DFT results

According to HSE06, trigonal magnesium orthogermanate [P3̄m1, no. 164] has a stiffness matrix element C44 of 67.42 GPa, a VRH Poisson's ratio of 0.266, a polycrystalline P-wave velocity of 7.162 km s⁻¹, a shear sound speed (polycrystalline) of 4.043 km s⁻¹ and a Debye temperature ΘD from the average sound velocity of 601.9 K. Measurements on Mg2GeO4 (olivine structure, Pnma) find a longitudinal speed of sound of 7.4 km/s (polycrystal, bulk density 4.028 g/cm3) and a transverse speed of sound of 4.22 km/s (polycrystal, bulk density 3.97 g/cm3).

At the PBEsol level, a (11-20) film of BaTiF6 (about 7 Å thick, with Br for the outermost F) shows an ionization potential of 7.19 eV.

According to SCAN+rVV10, a neutral W-on-Se antisite (site 2 of 3) in WSn3S5Se3 [Cm] (24-atom cell) has a DOS near EF (about ±0.4 eV) of 0.452 states/eV per atom.

According to HSE06, orthorhombic RuWO₅ [Amm2, no. 38] has a computed bandgap energy of 0.00 eV.

At the r2SCAN+D3(BJ)-ATM level, the (110) surface of Ti2Mo2Ru [I4/mmm] (6.5 Å film) shows a vacuum work function of 4.53 eV.

According to r2SCAN, the (10-10) surface of ScIrGa [P-62m] (6.1 Å film) has a ⟨dNN⟩ of 2.573 Å, a film thickness measured between the outermost atomic centers of 4.460 Å and a minimum distance between any two atoms of 2.509 Å.

According to r2SCAN+D3(BJ), a free-standing 2D crystal of monoclinic In₇GaSe₅S₃ [Pm, no. 6] (thickness 1 layer) has an electron band mass of 0.22 m0.

At the HSE06 level, a slab model of the (101) surface of Ti₂Pd (t ≈ 12 Å, outermost Ti atoms replaced with Hf) shows a vacuum work function of 3.21 eV.

At the rev-vdW-DF2 level, monoclinic SnSeS [Pc, no. 7] shows a mean atomic volume of 28.9 Å3/atom.

According to PET-OMat-S (machine-learned potential), CoTi2Ge2 [P4/mbm] has a lowest zone-center optical phonon frequency (negative if imaginary) of 64.97 cm⁻¹.

According to PET-OMAD-S (machine-learned potential), tetragonal MgCu₂SiS₄ (100) [I4̄2m, no. 121] (5.4 Å slab) has a surface energy γ of 0.93 J/m2.

According to LDA, a free-standing 2D crystal of In₂Ga₄Te₅Se (remark: doubtful) has an E_vac − E_CBM of 3.72 eV.